Calculated properties

D022 NbPd$_3$, Ge on the Nb site, substitution level 1/9 / HSE12s / DOS within ~0.4 eV of E$_F$: 0.357 states/eV per atom
C5 Si3 Ta1 Ti1 (space group P3m1), Zr on the Ta site, substitution level 1/4 / r2SCAN+SOC / DOS within ~0.4 eV of E$_F$: 0.192 states/eV per atom
BiInNi2O6 (space group R3), Mg substituting for Bi, 1 in 4 / LDA / DOS within ~0.4 eV of E$_F$: 0.417 states/eV per atom / spin polarisation in the vicinity of the Fermi level: -8.19 % / total spin magnetic moment of the cell: 6.66 μ_B / max. atomic spin moment m$_s$: 1.110 μ_B
Ni4Cu3Al (space group Pmm2), neutral Ni-on-Cu antisite (site 2 of 3), 32-atom cell / r2SCAN / DOS within ~0.4 eV of E$_F$: 0.817 states/eV per atom
In3 Mg2 Mn1 S8 (space group R-3m), Ag on the Mg site, substitution level 1/4 / LDA / DOS within ~0.4 eV of E$_F$: 0.210 states/eV per atom / spin polarisation in the vicinity of the Fermi level: 8.27 % / total spin magnetic moment of the cell: 7.002 μ_B / max. atomic spin moment m$_s$: 3.498 μ_B
Ir1 Li1 O6 Pb2 (space group R3), neutral Li interstitial, cell size N$_{atoms}$ = 30 / PBEsol / DOS within ~0.4 eV of E$_F$: 0.410 states/eV per atom
As1 Bi3 Sc8 Te4 (space group R-3m), neutral Bi-on-Te antisite (site 1 of 2), cell size N$_{atoms}$ = 32 / r2SCAN / DOS within ~0.4 eV of E$_F$: 0.514 states/eV per atom
Ge1 Si10 Sn3 (space group Cm) / PBEsol / DOS within ~0.4 eV of E$_F$: 0.136 states/eV per atom